Calculated properties

monoclinic MgV8O20 in Pm; r2SCAN+U+rVV10; bulk over shear modulus 1.60; longitudinal sound speed 5.49 km/s; transverse sound speed 3.20 km/s; mean sound speed 3.55 km/s; Debye temperature 459 K; minimum lattice thermal conductivity 1.2 W/(m K)
InCrO3 in Pnma; r2SCAN+U; bulk over shear modulus 2.15; longitudinal sound speed 7.12 km/s; transverse sound speed 3.82 km/s; mean sound speed 4.26 km/s; Debye temperature 579 K; minimum lattice thermal conductivity 1.7 W/(m K)
tetragonal NiPdZn5 in P4/mmm; DFT (r2SCAN) (remark: metallic, and in good metals electrons carry most of the heat); bulk over shear modulus 4.78; longitudinal sound speed 4.32 km/s; transverse sound speed 1.75 km/s; mean sound speed 1.98 km/s; Debye temperature 243 K; minimum lattice thermal conductivity 0.74 W/(m K)
Ba3ErRu2O9 in P63/mmc; DFT (r2SCAN); bulk over shear modulus 2.23; longitudinal sound speed 5.50 km/s; transverse sound speed 2.91 km/s; mean sound speed 3.25 km/s; Debye temperature 398 K; minimum lattice thermal conductivity 1.1 W/(m K)
rhombohedral SrBi2Se4 in R-3m; r2SCAN+rVV10; bulk over shear modulus 1.67; longitudinal sound speed 3.13 km/s; transverse sound speed 1.81 km/s; mean sound speed 2.01 km/s; Debye temperature 194 K; minimum lattice thermal conductivity 0.39 W/(m K)
tetragonal Sc5Ag4Zn in P4/mmm; DFT (r2SCAN) (remark: metallic, and in good metals electrons carry most of the heat); bulk over shear modulus 2.35; longitudinal sound speed 4.74 km/s; transverse sound speed 2.47 km/s; mean sound speed 2.77 km/s; Debye temperature 305 K; minimum lattice thermal conductivity 0.74 W/(m K)
orthorhombic FePS in Pmn21; DFT (r2SCAN) (remark: metallic, and in good metals electrons carry most of the heat); bulk over shear modulus 1.13; longitudinal sound speed 8.12 km/s; transverse sound speed 5.17 km/s; mean sound speed 5.68 km/s; Debye temperature 711 K; minimum lattice thermal conductivity 1.8 W/(m K)
tetragonal Ca2YIn in P4mm; DFT (r2SCAN) (remark: metallic, and in good metals electrons carry most of the heat); bulk over shear modulus 1.66; longitudinal sound speed 3.89 km/s; transverse sound speed 2.25 km/s; mean sound speed 2.50 km/s; Debye temperature 230 K; minimum lattice thermal conductivity 0.45 W/(m K)
hexagonal LaNiP in P63/mmc; DFT (r2SCAN) (remark: metallic, and in good metals electrons carry most of the heat); bulk over shear modulus 2.24; longitudinal sound speed 5.25 km/s; transverse sound speed 2.78 km/s; mean sound speed 3.11 km/s; Debye temperature 346 K; minimum lattice thermal conductivity 0.84 W/(m K)
hexagonal MnRuGe in P-62m; DFT (r2SCAN) (remark: metallic, and in good metals electrons carry most of the heat); bulk over shear modulus 2.16; longitudinal sound speed 5.61 km/s; transverse sound speed 3.00 km/s; mean sound speed 3.35 km/s; Debye temperature 410 K; minimum lattice thermal conductivity 1.1 W/(m K)
Ti2CrMnIr2Al2 in P-4m2; DFT (r2SCAN); bulk over shear modulus 1.56; longitudinal sound speed 6.25 km/s; transverse sound speed 3.67 km/s; mean sound speed 4.07 km/s; Debye temperature 505 K; minimum lattice thermal conductivity 1.3 W/(m K)
Y3Zn2Al7 in R-3m; DFT (r2SCAN) (remark: metallic, and in good metals electrons carry most of the heat); bulk over shear modulus 1.36; longitudinal sound speed 6.33 km/s; transverse sound speed 3.86 km/s; mean sound speed 4.26 km/s; Debye temperature 476 K; minimum lattice thermal conductivity 1.1 W/(m K)
hexagonal Ti4SnN2Se in P-6m2; DFT (r2SCAN) (remark: metallic, and in good metals electrons carry most of the heat); bulk over shear modulus 1.64; longitudinal sound speed 6.78 km/s; transverse sound speed 3.93 km/s; mean sound speed 4.36 km/s; Debye temperature 541 K; minimum lattice thermal conductivity 1.4 W/(m K)
tetragonal BaLa2Mn6Si6 in I4/mmm; DFT (r2SCAN) (remark: metallic, and in good metals electrons carry most of the heat); bulk over shear modulus 1.17; longitudinal sound speed 5.16 km/s; transverse sound speed 3.26 km/s; mean sound speed 3.58 km/s; Debye temperature 396 K; minimum lattice thermal conductivity 0.90 W/(m K)
triclinic Ti5Ta2Nb2 in P-1; DFT (r2SCAN) (remark: metallic, and in good metals electrons carry most of the heat); bulk over shear modulus 3.89; longitudinal sound speed 4.69 km/s; transverse sound speed 2.05 km/s; mean sound speed 2.32 km/s; Debye temperature 265 K; minimum lattice thermal conductivity 0.72 W/(m K)
orthorhombic Sr5ZnIn2 in Pbam; DFT (r2SCAN) (remark: metallic, and in good metals electrons carry most of the heat); bulk over shear modulus 1.35; longitudinal sound speed 3.30 km/s; transverse sound speed 2.02 km/s; mean sound speed 2.23 km/s; Debye temperature 200 K; minimum lattice thermal conductivity 0.37 W/(m K)
hexagonal Ti4AuZnN2 in P-6m2; DFT (r2SCAN) (remark: metallic, and in good metals electrons carry most of the heat); bulk over shear modulus 1.79; longitudinal sound speed 6.23 km/s; transverse sound speed 3.53 km/s; mean sound speed 3.92 km/s; Debye temperature 495 K; minimum lattice thermal conductivity 1.3 W/(m K)
hexagonal Y3WAl3Ge2 in P-62m; DFT (r2SCAN) (remark: metallic, and in good metals electrons carry most of the heat); bulk over shear modulus 1.45; longitudinal sound speed 5.41 km/s; transverse sound speed 3.24 km/s; mean sound speed 3.59 km/s; Debye temperature 391 K; minimum lattice thermal conductivity 0.89 W/(m K)
tetragonal ScCr4Al8 in I4/mmm; DFT (r2SCAN) (remark: metallic, and in good metals electrons carry most of the heat); bulk over shear modulus 1.17; longitudinal sound speed 7.44 km/s; transverse sound speed 4.71 km/s; mean sound speed 5.18 km/s; Debye temperature 615 K; minimum lattice thermal conductivity 1.5 W/(m K)
cubic TiPd2Zn in Fm-3m; DFT (r2SCAN) (remark: metallic, and in good metals electrons carry most of the heat); bulk over shear modulus 4.86; longitudinal sound speed 4.83 km/s; transverse sound speed 1.94 km/s; mean sound speed 2.20 km/s; Debye temperature 267 K; minimum lattice thermal conductivity 0.81 W/(m K)
CaRuRhSi2 in I-4m2; DFT (r2SCAN) (remark: metallic, and in good metals electrons carry most of the heat); bulk over shear modulus 1.65; longitudinal sound speed 6.25 km/s; transverse sound speed 3.62 km/s; mean sound speed 4.02 km/s; Debye temperature 468 K; minimum lattice thermal conductivity 1.1 W/(m K)
rhombohedral MnPt2Sn4 in R-3m; DFT (r2SCAN) (remark: metallic, and in good metals electrons carry most of the heat); bulk over shear modulus 2.22; longitudinal sound speed 3.87 km/s; transverse sound speed 2.06 km/s; mean sound speed 2.30 km/s; Debye temperature 245 K; minimum lattice thermal conductivity 0.57 W/(m K)
IrPd5 in Cmmm; DFT (r2SCAN) (remark: metallic, and in good metals electrons carry most of the heat); bulk over shear modulus 2.92; longitudinal sound speed 4.65 km/s; transverse sound speed 2.25 km/s; mean sound speed 2.53 km/s; Debye temperature 307 K; minimum lattice thermal conductivity 0.85 W/(m K)
tetragonal TiNbPd2 in P4/mmm; DFT (r2SCAN) (remark: metallic, and in good metals electrons carry most of the heat); bulk over shear modulus 2.74; longitudinal sound speed 5.45 km/s; transverse sound speed 2.70 km/s; mean sound speed 3.03 km/s; Debye temperature 360 K; minimum lattice thermal conductivity 0.96 W/(m K)
LiUO2(BO3) in P21/c; DFT (r2SCAN); bulk over shear modulus 1.97; longitudinal sound speed 4.56 km/s; transverse sound speed 2.51 km/s; mean sound speed 2.79 km/s; Debye temperature 357 K; minimum lattice thermal conductivity 0.98 W/(m K)
LaAgZn3 in Cmcm; DFT (r2SCAN) (remark: metallic, and in good metals electrons carry most of the heat); bulk over shear modulus 3.69; longitudinal sound speed 3.75 km/s; transverse sound speed 1.67 km/s; mean sound speed 1.89 km/s; Debye temperature 207 K; minimum lattice thermal conductivity 0.53 W/(m K)
tetragonal MgMnIr2 in P4/mmm; DFT (r2SCAN) (remark: metallic, and in good metals electrons carry most of the heat); bulk over shear modulus 1.79; longitudinal sound speed 4.94 km/s; transverse sound speed 2.80 km/s; mean sound speed 3.11 km/s; Debye temperature 383 K; minimum lattice thermal conductivity 1.0 W/(m K)
monoclinic Ni2V2O7 in P21/c; r2SCAN+U; bulk over shear modulus 1.99; longitudinal sound speed 6.64 km/s; transverse sound speed 3.64 km/s; mean sound speed 4.06 km/s; Debye temperature 538 K; minimum lattice thermal conductivity 1.5 W/(m K)
YAl5 in P6322; DFT (r2SCAN) (remark: metallic, and in good metals electrons carry most of the heat); bulk over shear modulus 1.97; longitudinal sound speed 6.45 km/s; transverse sound speed 3.55 km/s; mean sound speed 3.95 km/s; Debye temperature 446 K; minimum lattice thermal conductivity 1.1 W/(m K)
rhombohedral Y2Mn3Al in R-3m; DFT (r2SCAN) (remark: metallic, and in good metals electrons carry most of the heat); bulk over shear modulus 1.30; longitudinal sound speed 5.07 km/s; transverse sound speed 3.12 km/s; mean sound speed 3.45 km/s; Debye temperature 376 K; minimum lattice thermal conductivity 0.85 W/(m K)
orthorhombic DyNiGa4 in Cmcm; DFT (r2SCAN) (remark: metallic, and in good metals electrons carry most of the heat); bulk over shear modulus 1.86; longitudinal sound speed 4.54 km/s; transverse sound speed 2.54 km/s; mean sound speed 2.83 km/s; Debye temperature 329 K; minimum lattice thermal conductivity 0.82 W/(m K)
tetragonal NbNi5Zn4 in P4/mmm; DFT (r2SCAN) (remark: metallic, and in good metals electrons carry most of the heat); bulk over shear modulus 2.57; longitudinal sound speed 5.49 km/s; transverse sound speed 2.78 km/s; mean sound speed 3.12 km/s; Debye temperature 405 K; minimum lattice thermal conductivity 1.2 W/(m K)